DFT results

r2SCAN on HSE06 geometries predicts that Au on Si's site next to N on Si's site in diamond cubic Si in Fd-3m (charge -1, spin 1/2, about Cs symmetry, nucleus: Si with 3 Si at 2.31 to 2.35 Å and 1 Au at 2.38 Å, 2.38 Å from the atom with the most spin, mean of 2 alike) (remark: the isotropic part lacks core polarization) has an isotropic hyperfine constant a(²⁹Si) of -111 MHz and an axial spin-dipolar term b of the ²⁹Si A-tensor (A∥ = a_iso + 2b) of -20.8 MHz.

DD-PBE0 on HSE06 geometries predicts that H_i-Al_Si in β-Si3N4 (charge -1, spin 1/2, about Cs symmetry, nucleus: Si with 4 N at 1.73 to 1.74 Å, 2.71 Å from the atom with the most spin) (remark: this charge is never the stable one; the isotropic part lacks core polarization) has an isotropic hyperfine constant a(²⁹Si) of -1.82 MHz and an axial spin-dipolar term b of the ²⁹Si A-tensor (A∥ = a_iso + 2b) of -0.46 MHz.

DD-PBE0 on HSE06 geometries predicts that N_O-Mg_Si in α-quartz SiO2 in P3221 (charge -1, spin 1, about C1 symmetry, nucleus: Si with 3 O at 1.60 Å and 1 N at 1.76 Å, 1.76 Å from the atom with the most spin) (remark: the isotropic part lacks core polarization) has an isotropic hyperfine constant a(²⁹Si) of 35.4 MHz and an axial spin-dipolar term b of the ²⁹Si A-tensor (A∥ = a_iso + 2b) of -0.70 MHz.

DFT-HSE06 gives a vacancy of Ge in zinc-blende SiGe in F-43m (an ordered alloy, charge -3, spin 1/2, about C2v symmetry, nucleus: Si with 4 Ge at 2.40 to 2.43 Å, 4.32 Å from the atom with the most spin, mean of 4 alike) (remark: a lower, rearranged state exists; the state is in doubt; the isotropic part lacks core polarization) an isotropic hyperfine constant a(²⁹Si) of -14.2 MHz and an axial spin-dipolar term b of the ²⁹Si A-tensor (A∥ = a_iso + 2b) of -2.19 MHz.

PBEsol on HSE06 geometries gives the point defect N_i in 3C-SiC in F-43m (3C polytype, charge +2, spin 1/2, about C2v symmetry, nucleus: Si with 4 C at 1.86 to 1.89 Å, 5.3 Å from the atom with the most spin, mean of 4 alike) (remark: the isotropic part lacks core polarization) an isotropic hyperfine constant a(²⁹Si) of -6.65 MHz and an axial spin-dipolar term b of the ²⁹Si A-tensor (A∥ = a_iso + 2b) of -1.20 MHz.

PBEsol on HSE06 geometries predicts that the point defect V_Si in Si2N2O in Cmc21 (charge -1, spin 1/2, about C1 symmetry, nucleus: Si with 1 O at 1.63 Å and 3 N at 1.71 to 1.74 Å, 1.71 Å from the atom with the most spin, the lower in isotropic coupling's size of 2 such) (remark: this charge is never the stable one; the isotropic part lacks core polarization) has an isotropic hyperfine constant a(²⁹Si) of 23.9 MHz and an axial spin-dipolar term b of the ²⁹Si A-tensor (A∥ = a_iso + 2b) of -1.34 MHz.

DFT-HSE06 gives the point defect Si_Hf in monoclinic HfO2 in P21/c (charge -1, spin 1/2, about C1 symmetry, nucleus: Si with 3 O at 1.67 to 1.70 Å, part of the defect and with the most spin) (remark: the isotropic part lacks core polarization) an isotropic hyperfine constant a(²⁹Si) of -1750 MHz and an axial spin-dipolar term b of the ²⁹Si A-tensor (A∥ = a_iso + 2b) of -60.3 MHz.

PBEsol on HSE06 geometries gives the point defect V_Hf in HfSiO4 in I41/amd (charge -3, spin 1/2, about Cs symmetry, nucleus: Si with 4 O at 1.60 to 1.69 Å, 1.69 Å from the atom with the most spin) (remark: this charge is never the stable one; the isotropic part lacks core polarization) an isotropic hyperfine constant a(²⁹Si) of 26.0 MHz and an axial spin-dipolar term b of the ²⁹Si A-tensor (A∥ = a_iso + 2b) of -0.62 MHz.